Simulation summary

DFT (r2SCAN) predicts that ZrCoAu (#63) has an elastic constant (C44) of 66.0 GPa, an elastic constant (C55) of 85.3 GPa and an elastic constant (C66) of 59.9 GPa.

In the lab, NbSe2 (P63/mmc) shows a C11 of 106 GPa, a C12 of 14 GPa, a C13 of 31 GPa, a C33 of 54 GPa and a C44 of 19 GPa. r²SCAN+rVV10 predicts that 2H-niobium diselenide has an elastic constant (C11) of 152 GPa, an elastic constant (C12) of 52.2 GPa, an elastic constant (C13) of 11.3 GPa, an elastic constant (C33) of 41.7 GPa and an elastic constant (C44) of 12.6 GPa.

DFT (r2SCAN) gives AgSiF5 (#15) an elastic constant (C11) of 82.2 GPa, an elastic constant (C12) of 23.7 GPa, an elastic constant (C13) of 60.2 GPa, an elastic constant (C22) of 39.6 GPa, an elastic constant (C23) of 29.0 GPa and an elastic constant (C33) of 90.1 GPa.

DFT (r2SCAN) predicts that Mg2HfTiN4 (#10) has an elastic constant (C44) of 120 GPa, an elastic constant (C55) of 121 GPa, an elastic constant (C66) of 191 GPa, an elastic constant (C15) of 26.3 GPa, an elastic constant (C25) of -27.2 GPa and an elastic constant (C35) of -0.4 GPa.

r²SCAN+rVV10 predicts that ordered MgTe0.5Se0.5 (#8) has an elastic constant (C11) of 72.0 GPa, an elastic constant (C12) of 27.6 GPa, an elastic constant (C13) of 32.5 GPa, an elastic constant (C22) of 69.6 GPa, an elastic constant (C23) of 36.2 GPa and an elastic constant (C33) of 63.0 GPa.

DFT (r2SCAN) predicts that Ta5Ga2C3 (#166) has an elastic constant (C11) of 413 GPa, an elastic constant (C12) of 126 GPa, an elastic constant (C13) of 158 GPa, an elastic constant (C33) of 362 GPa, an elastic constant (C44) of 165 GPa and an elastic constant (C14) of -6.8 GPa.

DFT (r2SCAN) gives Cu5Au5Al2 (#12) an elastic constant (C11) of 181 GPa, an elastic constant (C12) of 141 GPa, an elastic constant (C13) of 130 GPa, an elastic constant (C22) of 167 GPa, an elastic constant (C23) of 140 GPa and an elastic constant (C33) of 177 GPa.

r²SCAN+rVV10 predicts that C3H4CdIN3S (#14) has an elastic constant (C44) of 6.4 GPa, an elastic constant (C55) of 4.2 GPa, an elastic constant (C66) of 9.2 GPa, an elastic constant (C15) of -1.9 GPa, an elastic constant (C25) of 1.9 GPa and an elastic constant (C35) of -0.3 GPa.